Computed values

Crystal & Symmetry & System & Theory & Remark & Result \\
\hline
MgAg2Cu & - & (100) film, about 10 Å thick ({110} on the underlying tetragonal axes), with Pd for the outermost Ag & hybrid DFT (HSE06) & - & calculated energy band gap 0.00 eV \\
NiRhScY & F$\bar{4}$3m, No. 216 & neutral scandium antisite on the rhodium site (ScRh), 32-atom cell, from the pure elements & BEEF-vdW & doubtful: it includes the strain energy of another functional's geometry & E$_{form}$ 3.00 eV \\
NiAs-type TiSe & P63/mmc & (11-20) surface, 8.4 Å film & hybrid DFT (HSE06) & - & density of states within about 0.2 eV of the Fermi energy 0.388 states/eV per atom \\
TaNiTe2 & Pmna & - & rVV10 & - & ΔE$_f$ -0.30 eV atom⁻¹ \\
B$_2$O$_9$S$_2$ & - & neutral oxygen vacancy (VO) (site 5 of 5) in a sheet, 52-atom cell & DFT (r2SCAN) & doubtful & E$_{vac}$ − E$_{CBM}$ 2.61 eV \\
Al$_2$Ga$_6$N$_5$P$_3$ & Cm, No. 8 & arsenic-on-phosphorus substitution (AsP) (site 3 of 3), 1 in 6 & DFT (r2SCAN) & - & density of states within about 0.4 eV of the Fermi energy 0.031 states/eV per atom \\
O$_9$Te$_4$ & R$\bar{3}$, No. 148 & - & DD-r²SCANH & - & calculated largest E$_g$ near the Fermi energy 4.253 eV; calculated occupied-unoccupied gap 4.253 eV \\
Cu$_2$HgSSe$_3$Si & Cm, No. 8 & indium-on-mercury substitution (InHg), 20% In & DFT (LDA) & - & calculated occupied-unoccupied gap 0.000 eV \\
Cs$_4$MgP$_2$ & R$\bar{3}$m, No. 166 & - & GW (G₀W₀@r²SCAN) & - & calculated energy band gap 1.47 eV \\
KGaPo2 & I4/mcm & (101) surface, 11.0 Å film & r²SCAN+D3(BJ)-ATM & - & E$_{vac}$ − E$_{CBM}$ 3.47 eV \\
As$_2$NiRb$_2$ & Cmcm, No. 63 & neutral rubidium vacancy (VRb) (16-fold site), 30-atom cell, from the pure elements & DFT (r2SCAN) & - & E$_{form}$ 1.06 eV \\
(010) NbW$_2$ surface & Cmmm, No. 65 & 13.5 Å film & hybrid DFT (HSE06) & - & calculated energy band gap 0.00 eV \\